Computed values

In2Ga2AlAs4P (Cm); PBEsol+D3(BJ) (remark: doubtful: it includes the strain energy of another functional's geometry); energy of mixing from In2Ga2AlP5 and In2Ga2AlAs5 in the Cm structure: 7.118 meV/atom